diamond cubic elemental silicon, V_Si–Se_Si complex, total spin moment of 2 μB in the 0 charge state and 1 μB in the -1 charge state by r2SCAN + one-dimensional multiphonon theory with HSE06 coupling (remark: the spin is unsure; one charge would lose its carrier to a band; from an extrapolated curve; other routes probably dominate; such values missed their lab check badly, and real capture can be far faster) → direct MPE hole capture cross section at room temperature (initial charge -1) 2.4e-23 cm²
β-gallia, C_O, O site type: 3 × Ga at mean 1.87 Å, spin polarization 1 μB at q = +1 and 0 μB at q = 0 by HSE06 + one-dimensional multiphonon theory (remark: one charge is never the lowest (negative U); other routes probably dominate; such values missed their lab check badly, and real capture can be far faster) → direct NMP electron capture cross section, 300 K, charge state +1 3.6e-17 cm², direct NMP electron capture cross section, 150 K, charge state +1 3.4e-17 cm², direct NMP electron capture cross section, 450 K, charge state +1 4.3e-17 cm², electron capture coefficient Cn at room temperature by direct multiphonon capture, initial charge state +1 8.1e-10 cm³/s, activation energy of the electron capture cross-section near 300 K, charge state +1 0.01 eV